Simulation summary

Q: What does r²SCAN+SOC give for BeMgSi2As4 [I-4]?
A: The intrinsic carrier concentration at 900 K is 1.5e+16 cm⁻³.

Q: What does HSE06+SOC give for Cd2SeS [P3m1]?
A: The intrinsic carrier concentration at 900 K is 9.5e+14 cm⁻³.

Task: estimate the HSE06+SOC result for Ta2MgS4 [Imm2].
Answer: intrinsic carrier concentration at 300 K 1.4e+15 cm⁻³, intrinsic carrier concentration at 600 K 4.9e+17 cm⁻³ and intrinsic carrier concentration at 900 K 4.8e+18 cm⁻³

Task: estimate the r²SCAN+SOC result for 2H-WSe2 (remark: The undoped crystal's own electrons and holes change the coefficient by 10 μV/K or more up to 10¹⁸ per cm³ at 900 K, and the second set's often at heavier doping and lower temperature too. Those values hang on the gap, and on giving electrons and holes the same relaxation time. r2SCAN usually makes a gap too narrow. HSE06 gives these bands a gap of 1.40 eV).
Answer: intrinsic carrier concentration at 600 K 3.5e+15 cm⁻³ and intrinsic carrier concentration at 900 K 2.3e+17 cm⁻³

Task: estimate the HSE06+SOC result for ThOS [P4/nmm].
Answer: intrinsic carrier concentration at 900 K 3.4e+14 cm⁻³

Task: estimate the r²SCAN+SOC result for Cs2YbCl4 [I4/mmm] (remark: The undoped crystal's own electrons and holes change the coefficient by 10 μV/K or more up to 10¹⁹ per cm³ at 300 K, up to 10²¹ at 600 K and up to 10²¹ at 900 K, and the second set's often at heavier doping and lower temperature too. Those values, of which some even have their sign reversed, hang on the gap, and on giving electrons and holes the same relaxation time. r2SCAN usually makes a gap too narrow. HSE06 gives these bands a gap of 2.19 eV; The holes are so heavy that they may hop rather than move in bands, which the calculation assumes).
Answer: intrinsic carrier concentration at 300 K 3.5e+17 cm⁻³, intrinsic carrier concentration at 600 K 1.8e+19 cm⁻³ and intrinsic carrier concentration at 900 K 7.4e+19 cm⁻³

Q: What does r²SCAN+SOC give for Sn2Be2As3P [C2] (remark: The undoped crystal's own electrons and holes change the coefficient by 10 μV/K or more up to 10¹⁸ per cm³ at 900 K, and the second set's often at heavier doping and lower temperature too. Those values hang on the gap, and on giving electrons and holes the same relaxation time. r2SCAN usually makes a gap too narrow. HSE06 gives these bands a gap of 1.26 eV)?
A: The intrinsic carrier concentration at 600 K is 4.9e+15 cm⁻³ and the intrinsic carrier concentration at 900 K is 2.1e+17 cm⁻³.

Q: What does r²SCAN+SOC give for VRuAs [F-43m] (remark: The undoped crystal's own electrons and holes change the coefficient by 10 μV/K or more up to 10¹⁹ per cm³ at 600 K and up to 10²⁰ at 900 K, and the second set's often at heavier doping and lower temperature too. Those values, of which some even have their sign reversed, hang on the gap, and on giving electrons and holes the same relaxation time. r2SCAN usually makes a gap too narrow. HSE06 gives these bands a gap of 1.08 eV)?
A: The intrinsic carrier concentration at 300 K is 1.4e+16 cm⁻³, the intrinsic carrier concentration at 600 K is 2.9e+18 cm⁻³ and the intrinsic carrier concentration at 900 K is 2.6e+19 cm⁻³.